{"compound": "Ac2HfN2Se2", "space_group": "I4/mmm", "method": "HSE06", "average volume per atom [Å³ per atom]": 21.1}
{"compound": "ordered In0.625Ga0.375P", "space_group": "C2/m", "method": "HISS", "calculated E_g [eV]": 0.00}
{"compound": "Nb2Ti4Ta3", "space_group": "P-3m1", "system": "on the lattice of Nb2Ti4Mo3", "method": "PBEsol", "mean nearest-neighbour distance [angstrom]": 2.599, "average distance from the Ta site to its first coordination shell [angstrom]": 2.898}
{"compound": "HfTi2Cr2N5", "space_group": "R3m", "system": "+0.8% biaxial strain in the (0001) plane", "method": "r²SCAN", "density of states within about 0.2 eV of the Fermi energy [states/eV per atom]": 0.260, "spin polarization P close to the Fermi level [%]": -13.28, "largest atomic spin magnetic moment [μ_B]": 2.529, "strain energy per atom [meV per atom]": 2.171, "⟨σ_∥⟩ (tension positive) [GPa]": 4.407}
{"compound": "MgSe3Sr2", "space_group": "Immm", "method": "r²SCAN", "heat of formation [eV atom⁻¹]": -1.99}
{"compound": "Mg2PbBe2Te5", "space_group": "R3m", "method": "PET-MAD-S 1.6 (machine-learned potential)", "average volume per atom [Å³ per atom]": 31.1}
{"compound": "C18H18Br2N2O2", "space_group": "P-1", "method": "evGW@r2SCAN", "calculated E_g [eV]": 6.33}
{"compound": "ordered In0.5Ga0.5BN2", "space_group": "P3m1", "method": "r²SCAN", "remark": "without LO-TO splitting", "maximum zone-center phonon frequency (no LO-TO splitting) [cm-1]": 1164}